formula	symmetry	system	method	remark	result
CsLi2BiBr6 (cesium lithium bismuth bromide)	R-3	Ti_Bi, 1 in 4	ωB97X	doubtful	calculated width of the largest electronic gap close to EF 8.300 eV
KNa2CrO4 (potassium sodium chromium oxide)	I-42m	(100) surface plane, 5.7 Å film	HSE06	-	maximum atom-resolved spin moment 0.836 Bohr magnetons
GaSb (gallium antimonide)	-	film with its surfaces parallel to the (100) planes, about 14 Å thick	vdW-DF-C09	-	calculated electronic band gap 0.00 eV
Na2CdSTe(11-20)	P3m1	4.6 Å film	MS-PBEl	doubtful: it includes the strain energy of another functional's geometry	surface energy per unit area 0.22 J m-2
CaPd4Ga6 intermetallic	P-6m2	-	rev-vdW-DF2	-	mean density of states in a window of roughly ±0.4 eV centred on EF 0.358 states/eV per atom
PbFAt	-	sheet	r2SCAN	-	calculated width of the largest electronic gap close to EF 2.079 eV; calculated energy of the lowest unoccupied state relative to the highest occupied state 2.079 eV
TiV3 intermetallic	Cmcm	(010) surface plane, 8.6 Å film	PBEsol	-	mean density of states in a window of roughly ±0.2 eV centred on EF 1.631 states/eV per atom
Pd6AuZn	P4/mmm	neutral Pd vacancy (next to 2 Au, 8 Pd and 2 Zn), 32-atom cell	r2SCAN	-	average outward breathing displacement of the defect's nearest neighbours -0.048 Å; greatest distance moved by any host atom 0.126 Å
TiNb4 intermetallic	C2/m	(110) surface plane, 13.0 Å film	r2SCAN	-	mean density of states in a window of roughly ±0.2 eV centred on EF 1.382 states/eV per atom
Nb3MoRu2 intermetallic	-	film with its surfaces parallel to the (010) planes, about 13 Å thick ({110} on the underlying cubic axes), with Ir for the outermost Ru	PBEsol	-	mean density of states in a window of roughly ±0.2 eV centred on EF 0.650 states/eV per atom
CaCo2Sb2	I4/mmm	(101) surface, 11.8 Å film	optPBE-vdW	-	calculated electronic band gap 0.00 eV
Rh	Fm-3m	Mo_Rh, 1 in 27	HISS	-	mean density of states in a window of roughly ±0.4 eV centred on EF 0.758 states/eV per atom